Simulation summary

Crystal	Case	Method	Remark	Result
a-InGaZnO₄	O atom (neighbours Ga at 1.86 Å (which has 4 O), Zn at 1.95 Å (4 O), In at 2.10 Å (5 O)), defect-free, quenched sample 1, 1 eV broadening, energy scale calibrated to ZnO's measured peak	LAK with a full core hole on r²SCAN geometries	not checked against measurements; a learned potential made the glass	O K-edge XAS peak cross-section (1st of 3 peaks) 0.84 Mb; O K-edge absorption cross section at the 2nd of 3 peaks 0.68 Mb; σ_peak (O K-edge XAS, peak 3 of 3) 0.66 Mb
amorphous 3:1:2 indium-gallium-zinc oxide	O atom (neighbours Zn at 1.97 Å (which has 4 O), Zn at 2.02 Å (4 O), In at 2.08 Å (5 O), Zn at 2.10 Å (5 O); 2.47 Å from the defect) at an O vacancy (charge +2; the missing O was bonded to 2 In and 2 Zn; nearest metals Zn at 2.1 Å, In at 2.4 Å, In at 2.5 Å, Zn at 2.5 Å and In at 3.2 Å), 1 eV broadening, energy scale calibrated to ZnO's measured peak	LAK with a full core hole on r²SCAN geometries	not checked against measurements; a learned potential made the glass	O K-edge XAS peak cross-section (1st of 3 peaks) 0.88 Mb; O K-edge absorption cross section at the 2nd of 3 peaks 0.63 Mb; σ_peak (O K-edge XAS, peak 3 of 3) 0.52 Mb
amorphous 4:2:3 indium-gallium-zinc oxide	O atom (neighbours Zn at 2.05 Å (which has 4 O), In at 2.14 Å (5 O), In at 2.17 Å (6 O), In at 2.27 Å (5 O); 2.54 Å from the defect) at an O vacancy (charge 0; the missing O was bonded to 3 In and 1 Zn; nearest metals In at 1.7 Å, In at 2.1 Å, Zn at 2.4 Å, In at 2.7 Å and Zn at 3.1 Å), 1 eV broadening, energy scale calibrated to ZnO's measured peak	LAK with a full core hole on r²SCAN geometries	not checked against measurements; a learned potential made the glass; it may ionize in a larger cell	O K-edge XAS peak cross-section (1st of 3 peaks) 1.05 Mb; O K-edge absorption cross section at the 2nd of 3 peaks 0.56 Mb; σ_peak (O K-edge XAS, peak 3 of 3) 0.58 Mb
a-Ga₂O₃	O atom (neighbours Ga at 1.87 Å (which has 4 O), Ga at 1.91 Å (4 O), Ga at 1.94 Å (4 O); 2.06 Å from the defect) at an O vacancy (charge +2; the missing O was bonded to 3 Ga; nearest metals Ga at 1.9 Å, Ga at 2.0 Å, Ga at 2.1 Å, Ga at 2.7 Å and Ga at 2.9 Å), 1 eV broadening, energy scale calibrated to ZnO's measured peak	r²SCAN with a full core hole	not checked against measurements; a learned potential made the glass	O K-edge XAS peak cross-section (1st of 2 peaks) 1.32 Mb; O K-edge absorption cross section at the 2nd of 2 peaks 0.86 Mb